DFT results

HSE06 gives MnAl₂TiO₆ (R3, no. 146) a high-frequency relative permittivity of 4.20, a real part of the refractive index of 2.05, a double refraction of 0.055, a below-gap reflectance of 0.118 and an optical polarizability of 11.8 Å³ per formula unit. HSE06 predicts that BaIn₂Te₄ (P4/nbm, no. 125) has a high-frequency relative permittivity of 7.28, a real part of the refractive index of 2.70, a double refraction of 0.402, a below-gap reflectance of 0.211 and an optical polarizability of 42.4 Å³ per formula unit. HSE06 gives Lu2MoO6 (C2/c) a high-frequency relative permittivity of 4.24, a real part of the refractive index of 2.06, a double refraction of 0.076, a below-gap reflectance of 0.120 and an optical polarizability of 13.6 Å³ per formula unit. HSE06 predicts that Sm₂MnTiO₆ (P2₁/c, no. 14) has a high-frequency relative permittivity of 4.71, a real part of the refractive index of 2.17, a double refraction of 0.051, a below-gap reflectance of 0.136 and an optical polarizability of 16.1 Å³ per formula unit. r²SCAN predicts that α-hafnium oxide phosphate has a high-frequency relative permittivity of 3.12, a vibrational part of the static dielectric constant of 5.81, a real part of the refractive index of 1.77, a double refraction of 0.030, a below-gap reflectance of 0.077 and an optical polarizability of 16.8 Å³ per formula unit. HSE06 predicts that CaIn₂TiO₆ (R3, no. 146) has a high-frequency relative permittivity of 4.23, a real part of the refractive index of 2.06, a double refraction of 0.070, a below-gap reflectance of 0.119 and an optical polarizability of 15.4 Å³ per formula unit. HSE06 gives uranyl metaborate (UB₂O₆) (C2/c, no. 15) a high-frequency relative permittivity of 2.97, a real part of the refractive index of 1.72, a double refraction of 0.110, a below-gap reflectance of 0.071 and an optical polarizability of 10.6 Å³ per formula unit. HSE06 predicts that gallium niobate (GaNbO₄) (P2/c, no. 13) has a high-frequency relative permittivity of 4.70, a real part of the refractive index of 2.17, a double refraction of 0.132, a below-gap reflectance of 0.136 and an optical polarizability of 8.39 Å³ per formula unit. HSE06 gives In₃CrS₆ (R3, no. 146) a high-frequency relative permittivity of 7.98, a real part of the refractive index of 2.83, a double refraction of 0.009, a below-gap reflectance of 0.228 and an optical polarizability of 34.9 Å³ per formula unit. HSE06 gives BaAlSiH (P3m1, no. 156) a high-frequency relative permittivity of 11.5, a real part of the refractive index of 3.39, a double refraction of 0.357, a below-gap reflectance of 0.296 and an optical polarizability of 15.8 Å³ per formula unit. r2SCAN and HSE06 gives CoCr2Se3S (Cm) a high-frequency relative permittivity of 10.9, a vibrational part of the static dielectric constant of 4.96, a real part of the refractive index of 3.31, a double refraction of 0.302, a below-gap reflectance of 0.287 and an optical polarizability of 23.6 Å³ per formula unit. r²SCAN gives bodieite (Bi₂(SO₄)(TeO₃)₂) a high-frequency relative permittivity of 4.20, a vibrational part of the static dielectric constant of 13.2, a real part of the refractive index of 2.05, a double refraction of 0.165, a below-gap reflectance of 0.118 and an optical polarizability of 27.6 Å³ per formula unit.